DFT results

Si(111):H (1 H per top Si), etch step (*Si)SiH2(OH) + H2O(g) → *SiH + SiH2(OH)2(g) (H2O breaking the last Si-Si back bond), 1.15 nm² cell by r2SCAN+rVV10 (remark: not checked against measurements) → energy change on adsorption of the intact reactant (negative if bound) -0.39 eV, reaction energy from separated reactants to separated products -0.81 eV, ΔE (separated reactants → adsorbed products) -0.97 eV, energy required to desorb the volatile reaction product 0.17 eV
OH-terminated α-cristobalite SiO2(101) (4.9 single silanols/nm²), etch step (*O)2SiF2 + H(g) → (*O)SiHF2 + *O• (H• breaking the Si-O back bond, from the Si side; once the site has reacted with 1 HF), 1.63 nm² cell by rev-vdW-DF2//r2SCAN+rVV10 (remark: not checked against measurements) → energy of adsorption before the reaction step (negative if bound) -0.07 eV, reaction energy relative to the separated reactants 1.55 eV